Calculated properties

r2SCAN + transition-state theory gives H_i in a-In-Hf-Zn-O (In:Hf:Zn = 3:1:2) (average over samples) (remark: a learned potential made the glass; the activation energy is too high, to judge by measurements on In-Ga-Zn oxides) a log10 of the defect's diffusivity in cm²/s (at 100 °C, Fermi level at the conduction band minimum, with trapping at charge -1) of -18.6, a log10 of the defect's diffusivity in cm²/s (at 200 °C, Fermi level at the conduction band minimum, with trapping at charge -1) of -15.0, a log10 of the defect's diffusivity in cm²/s (at 300 °C, Fermi level at the conduction band minimum, with trapping at charge -1) of -12.7 and a log10 of the defect's diffusivity in cm²/s (at 400 °C, Fermi level at the conduction band minimum, with trapping at charge -1) of -11.1.

HISS + transition-state theory with r2SCAN prefactors gives vacant O site in amorphous InGaZnO4 (3 K/ps quench) (independent structural model 2 with 168 atoms) (remark: a learned potential made the glass; not checked against measurements; corrected for the glass's own relaxation) a log10 of the defect's diffusivity in cm²/s (charge +2, at 100 °C) of -23.8.

DD-PBE0 + transition-state theory with r2SCAN prefactors gives H_i in a-In-Ga-Zn-O (In:Ga:Zn = 3:1:1) (independent structural model 5 with 168 atoms) (remark: a learned potential made the glass; the activation energy is too high, to judge by measurements) a log10 of the defect's diffusivity in cm²/s (charge +1, at 100 °C) of -17.6 and a log10 of the defect's diffusivity in cm²/s (charge +1, at 200 °C) of -14.1.

r2SCAN + transition-state theory gives H_i in a-In-Si-Zn-O (In:Si:Zn = 3:1:2) (average over samples) (remark: a learned potential made the glass; the activation energy is too high, to judge by measurements on In-Ga-Zn oxides) a log10 of the defect's diffusivity in cm²/s (charge +1, at 100 °C) of -17.4, a log10 of the defect's diffusivity in cm²/s (charge +1, at 200 °C) of -14.1, a log10 of the defect's diffusivity in cm²/s (charge +1, at 300 °C) of -11.9 and a log10 of the defect's diffusivity in cm²/s (charge +1, at 400 °C) of -10.4.

HSE06 (relaxed in HSE06) + transition-state theory with r2SCAN prefactors predicts that an O vacancy in amorphous Ga-Zn oxide (Ga:Zn = 1:5) (mean over samples) (remark: a learned potential made the glass; not checked against measurements) has a log10 of the defect's diffusivity in cm²/s (at 100 °C, Fermi level at the conduction band minimum, with trapping at charge 0) of -25.0 and a log10 of the defect's diffusivity in cm²/s (at 200 °C, Fermi level at the conduction band minimum, with trapping at charge 0) of -19.9.

DD-PBE0 + transition-state theory with r2SCAN prefactors gives H_i defect in amorphous In-Sn oxide, cation ratio In:Sn = 9:1 (independent structural model 2 with 153 atoms) (remark: a learned potential made the glass; the activation energy is too high, to judge by measurements on In-Ga-Zn oxides) a log10 of the defect's diffusivity in cm²/s (charge +1, at 100 °C) of -15.9, a log10 of the defect's diffusivity in cm²/s (charge +1, at 200 °C) of -12.9, a log10 of the defect's diffusivity in cm²/s (charge +1, at 300 °C) of -10.9 and a log10 of the defect's diffusivity in cm²/s (charge +1, at 400 °C) of -9.6.

HSE06 (relaxed in HSE06) + transition-state theory with r2SCAN prefactors gives oxygen vacancy in amorphous In–Ga–Zn–O (In:Ga:Zn = 3:2:1) (independent structural model 6 with 174 atoms) (remark: a learned potential made the glass; not checked against measurements; corrected for the glass's own relaxation) a log10 of the defect's diffusivity in cm²/s (charge +2, at 100 °C) of -22.4, a log10 of the defect's diffusivity in cm²/s (charge +2, at 200 °C) of -17.5, a log10 of the defect's diffusivity in cm²/s (charge +2, at 300 °C) of -14.2 and a log10 of the defect's diffusivity in cm²/s (charge +2, at 400 °C) of -11.9.

HSE06 + transition-state theory with r2SCAN prefactors predicts that interstitial H in amorphous In-Ga-Zn oxide (In:Ga:Zn = 2:1:1) (171-atom sample no. 6) (remark: a learned potential made the glass; the activation energy is too high, to judge by measurements) has a log10 of the defect's diffusivity in cm²/s (charge +1, at 100 °C) of -17.0.

DD-PBE0 + transition-state theory with r2SCAN prefactors predicts that interstitial H in amorphous Ga-Zn oxide (Ga:Zn = 1:1) (162-atom sample no. 8) (remark: a learned potential made the glass; the activation energy is too high, to judge by measurements) has a log10 of the defect's diffusivity in cm²/s (charge +1, at 100 °C) of -16.4.

HSE06 (relaxed in HSE06) + transition-state theory with r2SCAN prefactors gives interstitial H in amorphous In-Ga-Zn oxide (In:Ga:Zn = 1:1:2) (162-atom sample no. 8) (remark: a learned potential made the glass; the activation energy is too high, to judge by measurements) a log10 of the defect's diffusivity in cm²/s (charge +1, at 100 °C) of -15.6, a log10 of the defect's diffusivity in cm²/s (charge +1, at 200 °C) of -12.7, a log10 of the defect's diffusivity in cm²/s (charge +1, at 300 °C) of -10.8 and a log10 of the defect's diffusivity in cm²/s (charge +1, at 400 °C) of -9.5.

DD-PBE0 + transition-state theory with r2SCAN prefactors gives interstitial H in amorphous In-Mg oxide (In:Mg = 5:1) (145-atom sample no. 3) (remark: a learned potential made the glass; the activation energy is too high, to judge by measurements on In-Ga-Zn oxides) a log10 of the defect's diffusivity in cm²/s (charge +1, at 100 °C) of -18.6, a log10 of the defect's diffusivity in cm²/s (charge +1, at 200 °C) of -14.9, a log10 of the defect's diffusivity in cm²/s (charge +1, at 300 °C) of -12.5 and a log10 of the defect's diffusivity in cm²/s (charge +1, at 400 °C) of -10.9.

DD-PBE0 + transition-state theory with r2SCAN prefactors gives H_i in a-In-Ga-Zn-O (In:Ga:Zn = 1:2:1) (independent structural model 1 with 171 atoms) (remark: a learned potential made the glass; the activation energy is too high, to judge by measurements) a log10 of the defect's diffusivity in cm²/s (charge +1, at 100 °C) of -18.8.

HSE06 + transition-state theory with r2SCAN prefactors gives H_i defect in amorphous In-Ge oxide, cation ratio In:Ge = 5:1 (independent structural model 1 with 155 atoms) (remark: a learned potential made the glass; the activation energy is too high, to judge by measurements on In-Ga-Zn oxides) a log10 of the defect's diffusivity in cm²/s (charge +1, at 100 °C) of -12.7, a log10 of the defect's diffusivity in cm²/s (charge +1, at 200 °C) of -10.4, a log10 of the defect's diffusivity in cm²/s (charge +1, at 300 °C) of -9.0 and a log10 of the defect's diffusivity in cm²/s (charge +1, at 400 °C) of -8.0.

HSE06 + transition-state theory with r2SCAN prefactors gives H_i defect in amorphous In-Sn oxide, cation ratio In:Sn = 5:1 (average over samples) (remark: a learned potential made the glass; the activation energy is too high, to judge by measurements on In-Ga-Zn oxides) a log10 of the defect's diffusivity in cm²/s (charge +1, at 100 °C) of -19.3, a log10 of the defect's diffusivity in cm²/s (charge +1, at 200 °C) of -15.6, a log10 of the defect's diffusivity in cm²/s (charge +1, at 300 °C) of -13.1 and a log10 of the defect's diffusivity in cm²/s (charge +1, at 400 °C) of -11.4.

DD-PBE0 + transition-state theory with r2SCAN prefactors gives H_i in a-In-Ga-Zn-O (In:Ga:Zn = 1:3:2) (independent structural model 3 with 168 atoms) (remark: a learned potential made the glass; the activation energy is too high, to judge by measurements) a log10 of the defect's diffusivity in cm²/s (at 100 °C, Fermi level at the conduction band minimum, with trapping at charge -1) of -23.0.

HISS + transition-state theory with r2SCAN prefactors gives H_i defect in amorphous Ga-Zn oxide, cation ratio Ga:Zn = 5:1 (independent structural model 2 with 174 atoms) (remark: a learned potential made the glass; the activation energy is too high, to judge by measurements) a log10 of the defect's diffusivity in cm²/s (charge +1, at 100 °C) of -14.3, a log10 of the defect's diffusivity in cm²/s (charge +1, at 200 °C) of -11.7, a log10 of the defect's diffusivity in cm²/s (charge +1, at 300 °C) of -10.0 and a log10 of the defect's diffusivity in cm²/s (charge +1, at 400 °C) of -8.9.